Computed values

With DFT (r2SCAN), we obtain for Ba₂UMnO₆ in Fm3̄m a computed band-gap energy of 0.36 eV.

With DFT-PBEsol, we obtain for double perovskite La₂FeCoO₆ in R3̄ (-2.25% uniaxial strain along [0001]) (remark: doubtful: the gap is so narrow that the bands may be crossed or inverted) a computed band-gap energy of 0.09 eV.